Simulation summary

When LaTaO4 (P-4m2) is calculated with GW (G₀W₀@PBE), the calculated minimum vertical band gap is 3.922 eV.

When NaLiClBr (R3m) (biaxially strained by +3% in the (0001) plane) is calculated with GGA-PBE, the calculated minimum vertical band gap is 4.489 eV.

When GeSb2Se4 (R3m) is calculated with rev-vdW-DF2, the calculated minimum vertical band gap is 0.311 eV.

As measured, CaS (Fm-3m) has a smallest direct gap of 5.34 eV (NaCl structure, 2 K, at X). When rock-salt CaS (Fm-3m) is calculated with r²SCAN, the calculated minimum vertical band gap is 3.629 eV.